Calculations on InAl2As3 (P3m1) with PBEsol yield an incompressibility of 66 GPa.
With MACE-MPA-0 (machine-learned potential), we obtain for ScInO<sub>3</sub> (R32) an incompressibility of 160 GPa.